The reaction O-SiH(NMe2)2* + H2O + H2O → O-SiH(NMe2)(OH)* + HNMe2 + H2O (co-reactant's ligand exchange; following O-H* + SiH(NMe2)3 → O-SiH(NMe2)2* + HNMe2; the grafted Si is bonded to one O of the surface) on α-cristobalite SiO2(101) surface with a single-silanol density of 4.9 nm⁻² (1.63 nm² cell) was studied in HSE06-D3(BJ)//r²SCAN+rVV10 (remark: r2SCAN+rVV10 missed its lab check on barriers), where its activation barrier (from the adsorbed state) equals 1.06 eV, its transition-state energy (relative to the separated reactants) equals -0.24 eV, its reverse barrier (from the adsorbed products) equals 0.85 eV and its overall barrier (largest rise from any state to a later one, desorption included) equals 1.20 eV.

Within HSE06-D3(BJ)//r²SCAN+rVV10, the etch step (*Ge)2(*GeH)SiH + HCl(g) → (*Ge)2SiHCl + *GeH2 (HCl breaking the Si-Ge dimer bond; Ge in place of three of the site's Si neighbours) on (2×1)-reconstructed Si(100) carrying one H on every dimer atom (1.18 nm² cell) (remark: r2SCAN+rVV10 missed its lab check on barriers) is found to have an activation barrier (from the adsorbed state) of 1.42 eV, a transition-state energy (relative to the separated reactants) of 1.25 eV, a reverse barrier of 2.08 eV and an overall barrier (largest rise from any state to a later one) of 1.42 eV.